Computed values

CuAu-ordered GaAlAs₂ (No. 115), Cr atom occupying a Ga lattice site, ordered phase of the alloy by HSE06 => nearest-neighbour distance dNN of Cr (neighbour: As), charge -2 2.51 Å, off-center displacement of Cr (charge state -2) 0.01 Å
wurtzite ZnO co-doped with Li (16.7% of cation sites) and In (16.7% of cation sites), zero external stress, random alloy modelled by one Zn₃₂Li₈In₈O₄₈ SQS by LDA (remark: not checked against measurements) => unit-cell dimension a 3.244 Å, c-axis length 5.099 Å
a-InGaZnO₄ obtained at a quenching rate of 270 K ps⁻¹, Ga atom (bonded to 4 O at 1.82 to 1.92 Å), pristine structure from quench run 5 by LAK on r²SCAN geometries (remark: such values missed their lab check; a learned potential made the glass) => nuclear quadrupole coupling constant C_Q of ⁷¹Ga 16.7 MHz
the gas-phase reaction GeMe3(OiPr) → GeMe3(OH) + propene by r²SCAN-D4//PBE0-D3(BJ) (remark: not checked against measurements) => enthalpy of activation at 298 K (one step) 238.9 kJ mol⁻¹
an isolated pair of neutral Kr and Rb atoms, lowest electronic state found, relative to the separate atoms by scalar-relativistic Hartree-Fock (remark: not checked against measurements) => two-body interaction energy at 3.5 Å separation 0.168 eV, two-body interaction energy at 3.75 Å separation 0.116 eV
diamond cubic silicon (No. 227), substitutional B impurity, q = -1, defect density 1×10²⁰ cm⁻³, without phonon-carrier scattering by PBEsol (partly with r²SCAN force constants) + T-matrix and Boltzmann transport (remark: the same calculation in r2SCAN missed its lab check on dopants that give free carriers) => κL (300 K, boundary MFP 20 nm) 13.1 W/m-K, κL (300 K, boundary MFP 100 nm) 27.7 W/m-K, κL (300 K, boundary MFP 1000 nm) 54.1 W/m-K
interstitial H in amorphous In-Zn-O with an In/Zn atomic ratio of 2/1, EF at the CBM, referenced to ½H₂ by HISS (remark: a learned potential made the glass; not checked against measurements; some of its traps are shallow in r2SCAN, and may ionise in a larger cell) => formation energy spread (1σ) over sites at charge -1 0.59 eV, σ(E_form) over sites (q = -1, hydride only at q = -1) 0.45 eV
orthorhombic titanium disilicide (No. 70), interstitial Br (Brᵢ) diffusion, between jumps Br replaces a lattice Si and forces it out, transport along [001], where it is fastest, lattice parameters a, b, c in increasing order, exposed to Br₂ at 1 bar, extrapolated from the dilute regime ignoring compound formation by r²SCAN + harmonic transition-state theory (remark: not checked against measurements; the small cell strains the saddle, raising its energy) => log10 P (permeability in atoms/m/s, T = 100 °C) -68.5, log10 P (permeability in atoms/m/s, T = 400 °C) -30.3, log10 P (permeability in atoms/m/s, T = 800 °C) -12.5
gas-phase ion-pair formation e⁻ + Ga(C5Me5) → Ga⁺ + C5Me5⁻ + e⁻ by r²SCAN-D4//ωB97X-D3(BJ) (remark: not checked against measurements) => thermochemical onset at 0 K 8.28 eV
amorphous oxide with a metal composition of In:Ga:Zn = 3:1:1, O atom (neighbours In at 2.04 Å (which has 4 O), In at 2.20 Å (5 O), In at 2.36 Å (5 O), In at 2.47 Å (6 O); 2.14 Å from the defect) at an O vacancy (charge +1; the missing O was bonded to 2 In and 1 Ga; nearest metals In at 1.7 Å, Ga at 2.0 Å, In at 2.3 Å, In at 3.0 Å and In at 3.4 Å) by HSE06 on r²SCAN geometries (remark: a learned potential made the glass; it may ionize in a larger cell; this form is never the stable one in HSE06) => integrated s spin density within the atom's PAW sphere 0.008 electrons, p component of the local spin magnetization in the PAW sphere 0.041 electrons
cubic molybdenum (No. 229), substrate-free layer, 1.78 nm thick, parallel to the (110) plane, 8 layers of atoms, upper face decorated with ordered nitrogen adatoms at an areal density of 7.1 nm⁻² by r2SCAN (remark: this method missed its lab check on elements' work functions) => WF (avg. of top and bottom faces) 5.06 eV
the gas-phase dissociative ionization e⁻ + LaCl3(OMe2) → LaCl3⁺ + Me2O + 2 e⁻ by PBE0-D3(BJ)//ωB97X-D3(BJ) (remark: not checked against measurements) => thermochemical onset at 0 K 11.10 eV
polar orthorhombic (Pca21) HfO₂ with Al on 6.25% of the cation sites and compensating vacancies on 1.56% of the O sites, in-plane lattice fixed to the polar phase's (001) plane at +2% biaxial strain, most stable orientation of this phase, one Hf₃₀Al₂O₆₃ special quasirandom structure by HSE06 on r²SCAN+rVV10 geometries (remark: not checked against measurements) => calculated energy gap (counting any defect levels) 5.33 eV
surface dissociation step AlClF* + * → AlCl* + F* on Al/Ni-terminated NiAl(110) by rev-vdW-DF2 => transition-state Al–F bond length for the bond being broken 2.78 Å, transition-state imaginary-mode wavenumber with immobile slab atoms, sign dropped 65 cm-1, net Bader charge on the adsorbate in the activated complex -0.14 e, zero-point energy correction to the forward activation energy -0.02 eV
Y on Mo's site in free-standing monolayer 2H-MoS2 by rev-vdW-DF2 (remark: a further charge may be stable) => favored charge state with the Fermi energy at the gap centre -1 e
the gas-phase dissociative ionization e⁻ + ZrO(OH) → ZrO⁺ + OH + 2 e⁻ by PBE0-D3(BJ)//ωB97X-D3(BJ) (remark: not checked against measurements) => thermochemical onset at 0 K 11.83 eV